Simulation summary

RPBE gives Te in the symmetric tilt Σ3(111)/[1-10] GB of fcc Cu (areal solute density 1/0.66 nm⁻²) (remark: the same calculation in r2SCAN missed its lab check) a solute segregation energy to the lowest-energy site from a substitutional site in bulk Cu (negative if bound) of 0.01 eV.